DFT results

Crystal & Space group & Case & Theory & Remark & Result \\
\hline
GeTe2 & P-3m1 & on the lattice of SiTe2 & rVV10 & - & lowest optical phonon frequency at Γ (imaginary shown as negative) 69.85 cm-1 \\
Zr₆AgIn & No. 200 & - & GGA-PBEsol & - & average volume per atom 21 A^3/atom \\
SrRu₃Ga₂ & No. 191 & - & r²SCAN & doubtful; without LO-TO splitting & top zone-centre optical mode 268 cm-1 \\
WCu₂ & No. 191 & - & HSE & - & average volume per atom 13 A^3/atom \\
Mg₂HgP₂ & No. 156 & - & PBEsol on HSE06 bands + SOC & - & mean mobility of electrons over crystal directions at 300 K 247.2 cm²/Vs; μ_e in the basal plane at 300 K 235.1 cm²/Vs; electron mobility along the c axis at 300 K 271.5 cm²/Vs; directionally averaged hole mobility at 300 K 41.45 cm²/Vs; μ_h,ab (300 K) 47.89 cm²/Vs; c-axis hole mobility at 300 K 28.58 cm²/Vs \\
Ta8Au & I4/mmm & - & EAM (force field) & - & elastic stiffness constant C44 75.62 GPa; Poisson's ratio (Hill) 0.345; longitudinal acoustic velocity (polycrystalline average) 3.936 km/s; isotropic aggregate V_S 1.912 km/s; Debye temperature from elastic wave velocities 243.2 K \\
Ga₄Al₃PAs₆ & No. 160 & [0001] axis strained uniaxially by +1.5% & r²SCAN & - & ΔE vs. the undeformed cell 2.239 meV atom⁻¹; σ_uniaxial (tensile > 0) 2.126 GPa \\
AgTeO & No. 1 & -2% (001) biaxial strain & GGA-PBEsol & - & length of lattice vector a 4.114 Å; cell parameter along the b axis 4.510 Å; c 6.568 Å; mass per unit volume 7.286 g/cm³; average nearest-neighbor distance ⟨d_NN⟩ 2.185 Å; minimum first-shell distance around O 1.899 Å \\
GeCl₃ & No. 148 & - & r²SCAN+D3(BJ) & - & E_f -1.1 eV/atom \\
Au4SnSiS6 & Cm & - & optB86b-vdW & doubtful: it relaxed to a cell whose proportions differ from the given one's by over 8% & E_f -0.3 eV/atom \\
Mg₂PbHg₃Se₃Te₃ & No. 8 & - & HISS & - & average volume per atom 32 A^3/atom \\
Cs₂AgCl₇ & No. 139 & - & MACE-MPA-0 (machine-learned potential) & - & E_f -1.1 eV/atom \\
Zr2In & P63/mmc & - & GAM & without LO-TO splitting & top zone-centre optical mode 216 cm-1 \\
Sc₂PdZn & No. 123 & - & r²SCAN & - & mass per unit volume 5.986 g/cm³; average nearest-neighbor distance ⟨d_NN⟩ 2.860 Å; avg. distance from Pd to its 8 NNs 2.853 Å \\
MnCdCl₂ & No. 12 & - & PBEsol+SOC & - & magnetization M 0.0 Bohr magnetons per atom \\
NbRhPb & No. 216 & - & MVS & - & electron effective mass m* 0.20 mₑ \\
Ca₄SeS₅ & No. 8 & cell parameters taken from Ba₄SeS₅ & GGA-PBEsol & - & lowest optical phonon frequency at Γ (imaginary shown as negative) -51.91 cm-1; orientationally averaged refractive index in the long-wavelength limit 2.580 \\
MgHg₃SSe₂Te & No. 8 & - & r²SCAN & without LO-TO splitting & top zone-centre optical mode 329 cm-1 \\
ZrTiTa4Mo6 & C2/m & - & r²SCAN & - & minimum first-shell distance around Ta 2.767 Å; first-shell Ta bond distance (max.) 2.805 Å \\
AgAlSnTe₃S & No. 1 & - & LDA & doubtful: it includes the strain energy of another functional's geometry & E_f -0.3 eV/atom \\
Cs₂HgSiSe₄ & No. 121 & - & HISS & - & elastic stiffness constant C33 85.98 GPa; elastic stiffness constant C44 4.13 GPa; Poisson's ratio (Hill) 0.320; longitudinal acoustic velocity (polycrystalline average) 2.522 km/s; isotropic aggregate V_S 1.298 km/s; Debye temperature from elastic wave velocities 135.7 K \\
Ir₂Zn₃ & No. 166 & - & GGA-PBEsol & without LO-TO splitting & top zone-centre optical mode 224 cm-1 \\
NbMo₅PtIr & No. 25 & - & GGA-PBEsol & - & K_0 283 GPa \\
Ga₅N₂As₃ & No. 160 & - & r²SCAN & - & lowest optical phonon frequency at Γ (imaginary shown as negative) 48.92 cm-1 \\